| crystal | symmetry | system | functional | remark | result |
|---|---|---|---|---|---|
| tetragonal OsCoSn₄ | I422 | - | hybrid DFT (HSE06) | - | calculated band gap 0.00 eV |
| hexagonal EuPt₅ | P6/mmm | - | v2-sregTM | - | net magnetization 1.09 Bohr magnetons per atom |
| cubic ZnSnBi₂ | Fm3̄m | - | HLE17 | - | N(E) within ~0.2 eV of EF 0.607 states/eV per atom; mean magnitude of the group velocity on the Fermi surface 8.241 10⁵ m/s |
| tetragonal BaCeFe₂O₆ | P4/mmm | - | DFT (r2SCAN) | doubtful | largest atomic spin magnetic moment 3.399 μ_B |
| VFeIr2 | Pmmm | - | DFT (PBEsol) | - | lowest ω_opt(Γ) (< 0 if imaginary) 102.2 cm-1 |
| orthorhombic HfRhP | Pnma | - | SevenNet-0 (machine-learned potential) | - | cell volume per atom 15.3 A^3/atom |
| EuHg | R-3m | - | DFT (PBEsol) | - | bulk modulus B0 31 GPa |
| tetragonal Ti₈NiHg₃ | P4/mmm | - | PET-OMat-S (machine-learned potential) | without LO-TO splitting | maximum zone-center phonon frequency (no LO-TO splitting) 288 cm-1 |
| perovskite TlMnF₃ | - | - | mBJ | doubtful | directionally averaged hole effective mass (harmonic mean) 5.103 m_e |
| monoclinic ScBi₂SeS₃Cl | Cm | under biaxial strain of +1.5% in the (001) plane | AM05 | - | calculated band gap 1.66 eV |
| rhombohedral CaAl₂Bi₂ | R3̄m | - | DFT (r2SCAN) | - | cell volume per atom 30.4 A^3/atom |
| LaCrRh6 | P4/mmm | - | hybrid DFT (HSE06) | - | cell volume per atom 15.0 A^3/atom |